Calculated properties

Crystal; Case; Method; Remark; Result
the reaction Ru(C2H4)Cp(CO)2* → RuCp(CO)2* + C2H4* on Ru(10-11); -; optB88-vdW//rev-vdW-DF2; "this method puts whole depositions too far uphill; a ligand is bound by another atom than usual"; reaction energy with each species adsorbed separately 0.08 eV
pristine Mo(110); "reaction EtOH → C2H5O* + H* (by C-H scission; EtOH = ethanol), simulation cell cross-section 1.12 nm²"; rev-vdW-DF2//r²SCAN+rVV10; not checked against measurements; reaction energy from the separated reactants to the adsorbed products -1.42 eV